With r²SCAN+rVV10, we obtain for the reaction (O)2Si(OEt)2* + H2O → (O)2Si(OH)(OEt)* + EtOH (co-reactant's ligand exchange; following O-H* + Si(OEt)4 → O-Si(OEt)3* + EtOH and then O-H* + O-Si(OEt)3* → (O)2Si(OEt)2* + EtOH; the grafted Si is bonded to two O of the surface) on amorphous SiO2 with a surface OH density of 4.1 nm⁻² (1.45 nm² cell) (remark: this method missed its lab check on barriers; one patch of a glass that a learned potential made) an activation barrier (from the adsorbed state) of 1.14 eV, a transition-state energy (relative to the separated reactants) of 0.63 eV and a reverse barrier (from the adsorbed products) of 1.08 eV.

With r2SCAN, we obtain for a Ga atom (bonded to 4 O and 1 H; to 4 O without the defect; 2.12 Å from the defect) at interstitial H (charge -1; as H on metal; nearest metals Ga at 1.6 Å, Ga at 2.1 Å, In at 3.1 Å, Ga at 3.3 Å and Ga at 3.4 Å) in non-crystalline In–Ga–Zn oxide with [In]:[Ga]:[Zn] = 1:4:1 (remark: such values missed their lab check; a learned potential made the glass; usually not the lowest form at this charge; includes a lasting rearrangement of the glass) a quadrupole coupling C_Q of ⁷¹Ga of 24.0 MHz and a field-gradient asymmetry η of 0.17.

With finite-field PBEsol, we obtain for those unreacted O-H bonds that were held in place (3 per cell) around the step O-H* + O-HfCl3* → (O)2HfCl2* + HCl (earlier: HfCl4 binds at O-H and loses Cl as HCl) on hydroxylated monoclinic ZrO2(-111) slab carrying 4.5 bridging OH groups per square nanometer (1.3 nm² cell) (remark: not checked against measurements; the product may have lower forms; each bond is taken as a local mode) a summed infrared intensity of their stretches (after the step, field normal to the surface) of 35 km/mol.

With r2SCAN, we obtain for nitrogen at the oxygen position (N(O)) in magnesia [Fm-3m, no. 225] (net spin 0 μB at charge +3 and 1 μB at charge +2) (remark: it has rearranged away from the named sites; the spin is unsure; one charge is never the lowest (negative U); one charge would lose its carrier to a band; such values missed their lab check) a relaxation energy (charge +2, from the geometry of charge +3) of 4.43 eV.

Calculations on Hf on Al's site next to Zr on Al's site in wurtzite AlN [P63mc] (charge -1, spin 1/2, about Cs symmetry, nucleus: Al with 4 N at 1.88 to 1.90 Å, 5.41 Å from the atom with the most spin, mean of 2 alike) with HSE06 (remark: the isotropic part lacks core polarization) yield an isotropic ²⁷Al hyperfine coupling a of 7.96 MHz and an axial ²⁷Al hyperfine coupling b (A∥ = a + 2b) of 0.49 MHz.

With r²SCAN+rVV10, we obtain for the reaction CH3* + H* → CH2* + H2(g) (elimination from an adsorbed fragment; the group's H leaves with the other site's H) at two bonded surface atoms (Si-CH3 and C-H) on 4H-SiC(11-20) (rest of the surface covered with H) (1.07 nm² cell) a zero-point correction to the activation barrier of -0.32 eV.

With PBE0-D3(BJ)//ωB97X-D3(BJ), we obtain for the gas-phase protolysis Mo(CH2CHCH2)Cp(CO)2 + CH3CH(CH3)OH → Mo(CH3CH(CH3)O)Cp(CO)2 + CH3CHCH2 (remark: the same calculation in ωB97M-V missed its lab check on transition metals' reaction enthalpies) a reaction enthalpy at 298 K of 55.3 kJ/mol.

With rev-vdW-DF2, we obtain for a sliding vdW homobilayer of GaS (0° twist, initial stacking AbbA BccB, final stacking AbbA CaaC) (at +2% biaxial strain, sites lettered from the bottom, anions in capitals) (remark: not checked against measurements; this method probably binds layers somewhat too strongly) an interlayer binding energy of 15.61 meV/Å², a sliding barrier of 15.06 meV per unit cell and a sliding barrier per area of 1.289 meV/Å².

Calculations on the conversion of adsorbed N2H4 and adsorbed bromine into adsorbed NH2NH and adsorbed HBr on Hf/N-terminated HfN(100) with r²SCAN+rVV10//rev-vdW-DF2 (remark: the same calculation in rev-vdW-DF2 missed its lab check; freeing the products takes more than this barrier; the path's real top is probably higher; probably too high; only an estimate, as no saddle converged; a reactant or product has no intact minimum) yield an activation barrier from the separately adsorbed reactants of 1.81 eV.

Calculations on a Si atom (bonded to 1 H at 1.60 Å, 2 O at 1.67 to 1.75 Å and 2 Si at 2.32 to 2.38 Å; bonded to the added H; 0.5 Å into the Si from the Si/SiO2 interface at the channel's upper face) at interstitial H (charge -1; 0.9 Å into the Si from the Si/SiO2 interface at the channel's upper face) in a stack of (001) silicon with HfO2 over an interlayer of SiO2 with HSE06 ΔSCF (remark: atoms' shifts narrowly missed their lab check; one small model of the interface; the frozen core made Si's shifts 12% too large in test molecules) yield a core-level Si 2p binding-energy shift (relative to the same atom without the defect) of -1.19 eV.

Calculations on the gallium–aluminum complex (Ga(Ge)–Al(Ge)) in rutile germania [P42/mnm, no. 136] (charge 0, spin 1, about Cs symmetry, nucleus: Ge with 6 O at 1.83 to 1.95 Å, 1.95 Å from the atom with the most spin) with HSE06 (remark: the isotropic part lacks core polarization) yield an isotropic ⁷³Ge hyperfine coupling a of 4.38 MHz and an axial ⁷³Ge hyperfine coupling b (A∥ = a + 2b) of 0.15 MHz.

Calculations on the reaction Zr* + 4 F* + 4 CF3COOH(g) → Zr(CF3COO)4(g) + 4 HF(g) at the added Zr atom (originally bonded to 6 F) on β-ZrF4(100) plus one ZrF4 formula unit (1.54 nm² cell) with r²SCAN+rVV10 (remark: this method missed its lab check on which materials etch) yield an overall reaction energy per atom removed of 2.79 eV.

With HSE06 on r²SCAN+rVV10 geometries, we obtain for P21/c HfO2 co-doped with 12.5% Y and 6.25% Ti on the cation sublattice, charge-compensated by vacancies on 3.12% of O sites (stress-free, one quasi-random Hf26Y4Ti2O62 cell) (remark: not checked against measurements) a theoretical band gap (counting any defect levels) of 4.54 eV.

With r²SCAN-D4/SMD//B3LYP-D4, we obtain for Si–Si bond rupture in aqueous medium with HF2⁻ as the etching species (silicon represented by the cluster Si(SiH3)(OH)2–SiH3) (no further explicit waters, etchant at 1 mol/L, associative path) (remark: this method missed its lab check; with so few waters the barrier may be far off) a Gibbs energy barrier at 25 °C (largest rise from the reactants or any minimum reached first) of 45.0 kJ/mol and a log10 of the Eyring rate per bond in s⁻¹ (25 °C, 1 mol/L of etchant) of 4.9.

With optB88-vdW//rev-vdW-DF2, we obtain for Ta(CH3OH)(CH3O)4(NH)* → Ta(CH3O)4(NH)* + CH3OH* on the N-terminated ε-TaN(10-11) surface (remark: this method puts whole depositions too far uphill) a reaction energy (each species adsorbed separately) of -1.33 eV.

With LAK on r²SCAN geometries, we obtain for an O atom (bonded to 2 In, 1 Ga and 1 Zn; to 2 In and 1 Ga without the defect; 2.64 Å from the defect) at interstitial H (charge -1; as H on metal; nearest metals In at 1.7 Å, Ga at 2.5 Å, Ga at 3.1 Å, Ga at 3.1 Å and In at 3.2 Å) in amorphous In-Ga-Zn oxide (In:Ga:Zn = 1:2:1) (remark: such values missed their lab check; a learned potential made the glass; usually not the lowest form at this charge) a quadrupole coupling C_Q of ¹⁷O of 3.79 MHz.

With r²SCAN+rVV10, we obtain for the short-circuited Pt/o-Hf0.5Zr0.5O2/Pt heterostructure (polar Pca2_1 phase, all layers (111)-oriented) (6 cation planes thick, ordered alloy, fcc Pt strained to fit the film, abrupt single-domain model, polarization counted from cubic fluorite, with 1/2 O removed for each outermost cation at its top interface, polarized toward the top interface, at the interface that the polarization points toward) (remark: not checked against measurements; an electrode reconstructed) an areal density of contacts from the film's Hf to the electrode's Pt of 15.5 per nm², a shortest length of contacts from the film's Hf to the electrode's Pt of 2.69 Å, a mean length of contacts from the film's Hf to the electrode's Pt of 2.99 Å, an areal density of contacts from the film's Zr to the electrode's Pt of 15.5 per nm², a shortest length of contacts from the film's Zr to the electrode's Pt of 2.75 Å and a mean length of contacts from the film's Zr to the electrode's Pt of 3.03 Å.

Calculations on an unsupported (110) film with a thickness of 1.91 nm, made of zirconium disilicide [Cmcm, no. 63] (32 atomic layers, both faces Si-terminated and cut 0.37 Å above the next Si layer) with r2SCAN (remark: not checked against measurements) yield an excess energy over the bulk crystal (0 K, surplus atoms referred to diamond Si) of 0.186 eV/atom and an excess energy per nominal surface area (0 K, surplus atoms referred to diamond Si) of 1.70 J/m².

With HSE06, we obtain for an O vacancy near the interface of amorphous SiO2 on β-Ga2O3(-201) (2.9 Å into the β-Ga2O3 from interface 1, total charge +2, reaction: H in the O vacancy + H on a nearby anion → the vacancy + H2) (remark: one path at one site in one model; not checked against measurements) a forward barrier of 0.63 eV, a reverse barrier of 0.36 eV and a reaction energy (final less initial state) of 0.27 eV.

Calculations on TaCp adsorbed on Si-terminated TaSi2(10-12) precovered with 15.7 Si per nm² (1.53 nm² cell) with rev-vdW-DF2 (remark: this method missed its lab check on clean surfaces; the layer has a lower arrangement that the search missed; the layer is metastable) yield a formation energy (against Ta(s), CH4(g) and H2(g)) of 3.41 eV and a change in adsorption energy from the clean surface (positive if weaker) of -0.18 eV.

With r²SCAN+rVV10, we obtain for a cluster of 2 In atoms on adsorbate-free Si(100) in the p(2×2) buckled-dimer reconstruction (lowest form found, unreacted with the surface) (remark: this method missed its lab check) a binding energy per atom against isolated adatoms (positive if bound) of 0.42 eV, an energy to detach one atom as an isolated adatom of 0.85 eV and a binding energy per atom against free atoms (positive if bound) of 3.18 eV.

Calculations on the tungsten–lanthanum complex (W(Hf)–La(Zr)) in ordered Hf0.5Zr0.5O2 [Pc, no. 7] (polar orthorhombic phase, Hf and Zr in alternate (001) planes, charge 0, spin 1/2, about C1 symmetry, nucleus: Zr with 7 O at 2.03 to 2.26 Å, 3.48 Å from the atom with the most spin) with r²SCAN on HSE06 geometries (remark: not checked against measurements) yield a quadrupole coupling eQVzz/h of ⁹¹Zr of 15.8 MHz.

With r²SCAN on r²SCAN+rVV10 geometries, we obtain for a surface Ti atom (bonded to 5 N, and to C of the adsorbate; 0.1 Å above the adsorbate-free surface's top heavy atom; one of 2 alike) beside the adsorbed product of the step InMe2* → InMe* + Me* (earlier: InMe3 dissociates at its bond to Me) on pristine TiN (100) facet (coverage 0.86 per nm²) (remark: the program warned about the relaxation's electronic state; the product may have lower forms) a Bader charge of Ti (ground state) of 1.94 e and a Bader charge of Ti (with the core hole, counting its charge) of 1.55 e.

Calculations on the gas-phase ion-pair formation e⁻ + GaCpMe2 → GaMe2⁺ + Cp⁻ + e⁻ with CCSD(T)//ωB97X-D3(BJ) (remark: not checked against measurements) yield a thermochemical threshold energy at 0 K of 7.18 eV.